Computed values

When Pb3 S2 Te1 (space group C2/c, monoclinic) is calculated with AM05 (remark: doubtful: it includes the strain energy of another functional's geometry), the formation enthalpy is -0.48 eV/atom.

When CaHF (calcium hydride fluoride) (space group P4/nmm, tetragonal) is calculated with r²SCAN, the formation enthalpy is -2.45 eV/atom.

When Pb1 S3 Sn1 Zn1 (space group P3m1, trigonal) is calculated with PET-OMAD-S (machine-learned potential), the formation enthalpy is -0.49 eV/atom.

When Ba1 O12 Sc2 Se4 (space group P-1, triclinic) is calculated with GGA-PBEsol, the formation enthalpy is -1.94 eV/atom.

When Hf1 O8 V2 Zr1 (space group P422, tetragonal) is calculated with GGA-PBEsol, the formation enthalpy is -2.89 eV/atom.

We ran TPSS on Br6 Pt1 Sr1 (space group R-3, rhombohedral) (remark: doubtful: it includes the strain energy of another functional's geometry) and found that its formation enthalpy is -0.97 eV/atom.

We ran r²SCAN on Co13 Ir3 (space group P4/mmm, tetragonal) and found that its formation enthalpy is 0.00 eV/atom.

We ran BEEF-vdW on Co3 Ni5 Sn4 (space group P3m1, trigonal) (remark: doubtful: it includes the strain energy of another functional's geometry) and found that its formation enthalpy is -0.03 eV/atom.

When SnTe2 (tin ditelluride) (space group P6_3mc, hexagonal) is calculated with r²SCAN+rVV10, the formation enthalpy is -0.15 eV/atom.

We ran GGA-PBEsol on Cu1 O1 Sc3 (space group P4/mbm, tetragonal) and found that its formation enthalpy is -1.37 eV/atom.

We ran PET-OMat-S (machine-learned potential) on Ag1 Ba1 Si6 (space group P4/mmm, tetragonal) and found that its formation enthalpy is 0.09 eV/atom.

We ran r²SCAN on La4CuAg2Ga (space group R-3m) and found that its formation enthalpy is -0.32 eV/atom.

When Co3Sn2AgIn2 (space group R3m) is calculated with BEEF-vdW (remark: doubtful: it includes the strain energy of another functional's geometry), the formation enthalpy is 0.21 eV/atom.

We ran r²SCAN on OsNi12Ga3 (space group P4/mmm) and found that its formation enthalpy is -0.17 eV/atom.

We ran HSE06+D3(BJ) on C3 Te2 (space group Cmce, orthorhombic) (remark: doubtful: it includes the strain energy of another functional's geometry) and found that its formation enthalpy is 1.24 eV/atom.

When Cu1 Lu1 Sb2 (space group P4/nmm, tetragonal) is calculated with HSE06, the formation enthalpy is -0.65 eV/atom.

We ran r²SCAN+D3(BJ) on Mo1 S8 Ti2 W1 (space group Imm2, orthorhombic) and found that its formation enthalpy is -1.20 eV/atom.

When Ge2SeTe (space group Pmn21) is calculated with rev-vdW-DF2, the formation enthalpy is -0.14 eV/atom.

We ran GGA-PBEsol on Hg2 Li1 O4 Tl1 (space group I-42m, tetragonal) and found that its formation enthalpy is -0.71 eV/atom.

We ran GGA-PBEsol on Au3 Ca2 P1 (space group R-3m, rhombohedral) and found that its formation enthalpy is -0.59 eV/atom.

We ran PET-MAD-S 1.6 (machine-learned potential) on Ge1 Si1 Sn2 (space group R3m, rhombohedral) and found that its formation enthalpy is 0.13 eV/atom.

When Ba4 Ga1 Sn8 Tl1 Zn6 (space group I-42m, tetragonal) is calculated with GGA-PBEsol, the formation enthalpy is -0.43 eV/atom.

When EuSe2 (europium diselenide) (space group P4/nmm, tetragonal) is calculated with r²SCAN, the formation enthalpy is -1.61 eV/atom.

We ran MACE-MPA-0 (machine-learned potential) on Cd1 Pb4 S4 Se1 (space group R3m, rhombohedral) and found that its formation enthalpy is -0.53 eV/atom.